According to PET-OMat-S (machine-learned potential), Co3Ru3Ge2Si (P-62m) has a C44 of 75.80 GPa, a highest Γ-point phonon frequency of the simulation cell of 376.2 cm⁻¹, a Poisson's ratio (Voigt–Reuss–Hill average) of 0.398, a vL (polycrystal) of 5.215 km s⁻¹, a polycrystalline transverse sound velocity of 2.147 km s⁻¹ and a Debye temperature ΘD from the average sound velocity of 307.4 K.